We ran HSE06 hybrid DFT on the O vacancy in Ca2TiO4 (Pnma) (4c (0.05, 0.25, 0.72)) (remark: further charges may be stable) and found that its (2+/+) double donor level above the valence band is 2.96 eV, its (2+/+) double donor level below the conduction band is 2.87 eV, its (+/0) donor level above the valence band is 3.69 eV and its (+/0) donor level below the conduction band is 2.14 eV.

We ran HSE06 hybrid DFT on a Ta atom occupying a Hf lattice site complexed with a La atom occupying a Hf lattice site in hafnium dioxide (Pca21) (remark: some electrons of La_Hf–Ta_Hf(-4) may be the host's own; La_Hf–Ta_Hf(-4) may not be converged) and found that its (3−/4−) transition level above the valence band is 5.48 eV and its (3−/4−) transition level below the conduction band is 0.60 eV.

We ran r2SCAN+rVV10 with HSE06 band edges on a N atom occupying a Se lattice site in In2Te2Se (Cc) and found that its (2+/+) double donor level above the valence band is 0.26 eV, its (2+/+) double donor level below the conduction band is 1.43 eV, its (+/0) donor level above the valence band is 0.37 eV, its (+/0) donor level below the conduction band is 1.32 eV, its (0/−) acceptor level above the valence band is 0.64 eV and its (0/−) acceptor level below the conduction band is 1.04 eV.

We ran r2SCAN meta-GGA on a C atom occupying a P lattice site complexed with a C atom occupying a P lattice site in indium(III) phosphide (remark: at or just beyond a band edge in HSE06) and found that its (4+/2+) transition level above the valence band is -0.39 eV.

When C on O's site in SrMgP3O2N5 (P21/c) (site 4e at 0.21 0.09 0.13) is calculated with r2SCAN with HSE06 band edges, the (2+/+) double donor level above the valence band is 1.14 eV, the (2+/+) double donor level below the conduction band is 4.48 eV, the (−/2−) double acceptor level above the valence band is 3.48 eV and the (−/2−) double acceptor level below the conduction band is 2.14 eV.

When S on Ga's site in Lu5GaS9 (P-1) is calculated with r2SCAN with HSE06 band edges (remark: further charges may be stable), the (3+/+) transition level above the valence band is 0.29 eV, the (3+/+) transition level below the conduction band is 2.47 eV, the (0/−) acceptor level above the valence band is 1.44 eV and the (0/−) acceptor level below the conduction band is 1.32 eV.

When the N vacancy complexed with a C atom occupying a N lattice site in disilicon dinitride oxide (Cmc21) is calculated with r2SCAN meta-GGA (remark: C_N–v_N can rearrange into a lower defect), the (3+/2+) triple donor level above the valence band is -0.26 eV and the (−/2−) double acceptor level above the valence band is 3.89 eV.

When an Y atom occupying a Zr lattice site in polar orthorhombic zirconium oxide is calculated with r2SCAN with HSE06 band edges, the (0/−) acceptor level above the valence band is 0.73 eV and the (0/−) acceptor level below the conduction band is 4.76 eV.